First-principles data

Task: estimate the r2SCAN result for BiGaPt<sub>2</sub> [P2<sub>1</sub>/m].
Answer: ħω_p 5.39 eV, RMS Fermi velocity 7.17 ×10⁵ m/s, product of resistivity and mean free path 13.1 ×10⁻¹⁶ Ω m², lowest free-carrier plasma energy 4.44 eV, largest principal value of ω<sub>p</sub> 6.19 eV and ρλ product along the best axis 10.4 ×10⁻¹⁶ Ω m²

Q: What does r2SCAN give for InAu<sub>4</sub>Ca [Cmcm]?
A: The ħω_p is 5.43 eV, the RMS Fermi velocity is 8.74 ×10⁵ m/s, the product of resistivity and mean free path is 15.2 ×10⁻¹⁶ Ω m², the lowest free-carrier plasma energy is 4.63 eV, the largest principal value of ω<sub>p</sub> is 6.32 eV and the ρλ product along the best axis is 11.3 ×10⁻¹⁶ Ω m².

Task: estimate the r2SCAN result for AlTa<sub>5</sub>P<sub>2</sub> [I4/mcm].
Answer: ħω_p 4.23 eV, RMS Fermi velocity 4.95 ×10⁵ m/s, product of resistivity and mean free path 14.4 ×10⁻¹⁶ Ω m², lowest free-carrier plasma energy 4.16 eV, largest principal value of ω<sub>p</sub> 4.37 eV and ρλ product along the best axis 13.7 ×10⁻¹⁶ Ω m²

Q: What does r²SCAN+U give for Cr2VO6 [Pbcn]?
A: The ħω_p is 0.41 eV, the RMS Fermi velocity is 1.11 ×10⁵ m/s, the product of resistivity and mean free path is 380 ×10⁻¹⁶ Ω m², the lowest free-carrier plasma energy is 0.16 eV, the largest principal value of ω<sub>p</sub> is 0.55 eV and the ρλ product along the best axis is 226 ×10⁻¹⁶ Ω m².

Q: What does r2SCAN give for CoTiSi [P-62m]?
A: The ħω_p is 1.86 eV, the RMS Fermi velocity is 2.09 ×10⁵ m/s, the product of resistivity and mean free path is 30.8 ×10⁻¹⁶ Ω m², the lowest free-carrier plasma energy is 1.68 eV, the largest principal value of ω<sub>p</sub> is 2.18 eV and the ρλ product along the best axis is 23.0 ×10⁻¹⁶ Ω m².

Q: What does r2SCAN give for Ni3C [P6322]?
A: The ħω_p is 4.32 eV, the RMS Fermi velocity is 3.41 ×10⁵ m/s, the product of resistivity and mean free path is 9.35 ×10⁻¹⁶ Ω m², the lowest free-carrier plasma energy is 3.96 eV, the largest principal value of ω<sub>p</sub> is 4.95 eV and the ρλ product along the best axis is 7.12 ×10⁻¹⁶ Ω m².

Q: What does r2SCAN give for Zn<sub>2</sub>NbTa [P4/mmm]?
A: The ħω_p is 5.65 eV, the RMS Fermi velocity is 6.88 ×10⁵ m/s, the product of resistivity and mean free path is 11.0 ×10⁻¹⁶ Ω m², the lowest free-carrier plasma energy is 3.50 eV, the largest principal value of ω<sub>p</sub> is 6.47 eV and the ρλ product along the best axis is 8.65 ×10⁻¹⁶ Ω m².

Q: What does r2SCAN give for Zn<sub>3</sub>Ir<sub>3</sub>Mg<sub>2</sub> [Amm2]?
A: The ħω_p is 3.74 eV, the RMS Fermi velocity is 4.20 ×10⁵ m/s, the product of resistivity and mean free path is 17.9 ×10⁻¹⁶ Ω m², the lowest free-carrier plasma energy is 3.13 eV, the largest principal value of ω<sub>p</sub> is 4.25 eV and the ρλ product along the best axis is 14.0 ×10⁻¹⁶ Ω m².

Task: estimate the r2SCAN result for Lu2NS [P63/mmc].
Answer: ħω_p 4.19 eV, RMS Fermi velocity 5.64 ×10⁵ m/s, product of resistivity and mean free path 16.5 ×10⁻¹⁶ Ω m², lowest free-carrier plasma energy 2.13 eV, largest principal value of ω<sub>p</sub> 4.91 eV and ρλ product along the best axis 12.1 ×10⁻¹⁶ Ω m²

Q: What does r2SCAN give for GaNi<sub>4</sub>Y [Cmmm]?
A: The ħω_p is 3.89 eV, the RMS Fermi velocity is 4.06 ×10⁵ m/s, the product of resistivity and mean free path is 14.6 ×10⁻¹⁶ Ω m², the lowest free-carrier plasma energy is 3.58 eV, the largest principal value of ω<sub>p</sub> is 4.44 eV and the ρλ product along the best axis is 13.0 ×10⁻¹⁶ Ω m².

Q: What does r2SCAN give for ZnRhSc<sub>2</sub> [Fm-3m]?
A: The ħω_p is 5.44 eV, the RMS Fermi velocity is 5.96 ×10⁵ m/s and the product of resistivity and mean free path is 10.1 ×10⁻¹⁶ Ω m².

Task: estimate the r2SCAN result for PdCo<sub>2</sub> [P-3m1].
Answer: ħω_p 6.60 eV, RMS Fermi velocity 5.08 ×10⁵ m/s, product of resistivity and mean free path 7.29 ×10⁻¹⁶ Ω m², lowest free-carrier plasma energy 5.64 eV, largest principal value of ω<sub>p</sub> 7.03 eV and ρλ product along the best axis 6.09 ×10⁻¹⁶ Ω m²

Q: What does r2SCAN give for SrN2 [C2/c]?
A: The ħω_p is 2.38 eV, the RMS Fermi velocity is 4.92 ×10⁵ m/s, the product of resistivity and mean free path is 44.5 ×10⁻¹⁶ Ω m², the lowest free-carrier plasma energy is 0.37 eV, the largest principal value of ω<sub>p</sub> is 3.47 eV and the ρλ product along the best axis is 21.1 ×10⁻¹⁶ Ω m².

Q: What does r2SCAN give for Ru<sub>3</sub>MnHf<sub>4</sub> [P4/mmm]?
A: The ħω_p is 4.56 eV, the RMS Fermi velocity is 5.70 ×10⁵ m/s, the product of resistivity and mean free path is 16.3 ×10⁻¹⁶ Ω m², the lowest free-carrier plasma energy is 4.15 eV, the largest principal value of ω<sub>p</sub> is 4.76 eV and the ρλ product along the best axis is 14.6 ×10⁻¹⁶ Ω m².

Q: What does r2SCAN give for IrTiSi [Pnma]?
A: The ħω_p is 2.47 eV, the RMS Fermi velocity is 2.07 ×10⁵ m/s, the product of resistivity and mean free path is 17.9 ×10⁻¹⁶ Ω m², the lowest free-carrier plasma energy is 2.12 eV, the largest principal value of ω<sub>p</sub> is 2.74 eV and the ρλ product along the best axis is 15.1 ×10⁻¹⁶ Ω m².

Task: estimate the r2SCAN result for In<sub>7</sub>Pt<sub>2</sub>Y [I4/mmm].
Answer: ħω_p 5.17 eV, RMS Fermi velocity 8.72 ×10⁵ m/s, product of resistivity and mean free path 17.4 ×10⁻¹⁶ Ω m², lowest free-carrier plasma energy 4.16 eV, largest principal value of ω<sub>p</sub> 5.61 eV and ρλ product along the best axis 15.2 ×10⁻¹⁶ Ω m²

Q: What does r2SCAN give for SnV<sub>2</sub>Zr<sub>2</sub>Si [P4mm]?
A: The ħω_p is 2.89 eV, the RMS Fermi velocity is 3.56 ×10⁵ m/s, the product of resistivity and mean free path is 21.7 ×10⁻¹⁶ Ω m², the lowest free-carrier plasma energy is 1.86 eV, the largest principal value of ω<sub>p</sub> is 3.29 eV and the ρλ product along the best axis is 17.1 ×10⁻¹⁶ Ω m².

Q: What does r²SCAN+rVV10 give for IrPt<sub>2</sub>Te<sub>6</sub> [P-31m]?
A: The ħω_p is 3.99 eV, the RMS Fermi velocity is 9.35 ×10⁵ m/s, the product of resistivity and mean free path is 30.4 ×10⁻¹⁶ Ω m², the lowest free-carrier plasma energy is 3.16 eV, the largest principal value of ω<sub>p</sub> is 4.35 eV and the ρλ product along the best axis is 26.0 ×10⁻¹⁶ Ω m².

Task: estimate the r2SCAN result for Ru4RhPt [C2/m].
Answer: ħω_p 6.98 eV, RMS Fermi velocity 5.29 ×10⁵ m/s, product of resistivity and mean free path 5.94 ×10⁻¹⁶ Ω m², lowest free-carrier plasma energy 6.32 eV, largest principal value of ω<sub>p</sub> 8.01 eV and ρλ product along the best axis 4.64 ×10⁻¹⁶ Ω m²

Task: estimate the r2SCAN result for Zn<sub>5</sub>La<sub>6</sub>Ca [Cmmm].
Answer: ħω_p 2.26 eV, RMS Fermi velocity 2.61 ×10⁵ m/s, product of resistivity and mean free path 27.3 ×10⁻¹⁶ Ω m², lowest free-carrier plasma energy 2.09 eV, largest principal value of ω<sub>p</sub> 2.42 eV and ρλ product along the best axis 24.9 ×10⁻¹⁶ Ω m²

Q: What does r2SCAN give for Th2Zn17-type Fe<sub>17</sub>Pr<sub>2</sub> [R-3m]?
A: The ħω_p is 3.13 eV, the RMS Fermi velocity is 2.74 ×10⁵ m/s, the product of resistivity and mean free path is 19.2 ×10⁻¹⁶ Ω m², the lowest free-carrier plasma energy is 3.12 eV, the largest principal value of ω<sub>p</sub> is 3.16 eV and the ρλ product along the best axis is 18.1 ×10⁻¹⁶ Ω m².

Task: estimate the r2SCAN result for Sn<sub>2</sub>Co<sub>3</sub>Y [P6/mmm].
Answer: ħω_p 2.69 eV, RMS Fermi velocity 3.00 ×10⁵ m/s, product of resistivity and mean free path 21.4 ×10⁻¹⁶ Ω m², lowest free-carrier plasma energy 2.34 eV, largest principal value of ω<sub>p</sub> 3.29 eV and ρλ product along the best axis 15.0 ×10⁻¹⁶ Ω m²

Q: What does r2SCAN give for GaPd<sub>3</sub>La<sub>2</sub>As<sub>4</sub> [P-4m2]?
A: The ħω_p is 3.39 eV, the RMS Fermi velocity is 4.25 ×10⁵ m/s, the product of resistivity and mean free path is 20.4 ×10⁻¹⁶ Ω m², the lowest free-carrier plasma energy is 2.14 eV, the largest principal value of ω<sub>p</sub> is 3.87 eV and the ρλ product along the best axis is 16.2 ×10⁻¹⁶ Ω m².

Q: What does r2SCAN give for Ni3Cu2Ga2 [C2/m]?
A: The ħω_p is 5.71 eV, the RMS Fermi velocity is 5.48 ×10⁵ m/s, the product of resistivity and mean free path is 8.61 ×10⁻¹⁶ Ω m², the lowest free-carrier plasma energy is 4.85 eV, the largest principal value of ω<sub>p</sub> is 6.39 eV and the ρλ product along the best axis is 6.93 ×10⁻¹⁶ Ω m².